HSE06 hybrid DFT gives AgSeO4 in P-1 (remark: doubtful: it relaxed to a cell whose proportions differ from the given one's by over 8%) a formation enthalpy of -0.3 eV per atom.
HISS+SOC predicts that Cs3Rb5Se4 in Pm has a me* of 0.31 m0.
mBJ gives RbK2OCl in P4/mbm a median of the energy distribution of optical transitions of 12.34 eV.
HSE06 hybrid DFT gives Mg2CdZn3S6 in P3m1 a calculated Eg (direct) of 1.944 eV.
DFT (PBEsol) predicts that Zn3HgSSe2Te in Pmm2 has a mh* (harmonic average over directions) of 0.134 m0, a polycrystalline shear modulus in the Voigt-Reuss-Hill approximation of 24.18 GPa, an E_Hill of 63.94 GPa, a largest normal-mode wavenumber at the simulation cell's Brillouin-zone center of 308.9 1/cm, a ΔE_mix vs. Pmm2 Hg4SSe2Te and Pmm2 Zn4SSe2Te of 13.06 meV atom⁻¹ and a Poisson's ratio (Voigt–Reuss–Hill average) of 0.322.
PET-MAD-S 1.6 (machine-learned potential) predicts that Ga2At3 in I41/amd (-1.5% biaxial strain in the (110) plane) has a volume per atom of 37 Å^3/atom.
MACE-MPA-0 (machine-learned potential) predicts that LaNiAl in C2/m has a formation enthalpy of -0.5 eV per atom.
DFT (PBEsol) predicts that CsRbSn2O3 in R-3m (remark: doubtful) has a static k value of 11.
DFT (PBEsol) gives SrAg2GeS2Se2 in C2 (remark: without LO-TO splitting) a top zone-centre optical mode of 374 1/cm.
rMS-RPBEl gives KRb2YI6 in R-3 (remark: doubtful) a mh* (harmonic average over directions) of 7.657 m0.
PET-MAD-S 1.6 (machine-learned potential) predicts that MgIn2S4 in P-42m has a formation enthalpy of -1.0 eV per atom.
r2SCAN meta-GGA gives bcc tantalum (uniaxial strain ∥ [111]: +2.4%, transverse dimensions constant) a ρ0λ within the basal plane of 4.479 10⁻¹⁶ Ω m², a ρλ along the c-axis of 4.409 10⁻¹⁶ Ω m², an E(ε) − E(0) of 8.736 meV atom⁻¹ and a uniaxial tensile stress (negative in compression) of 6.792 GPa.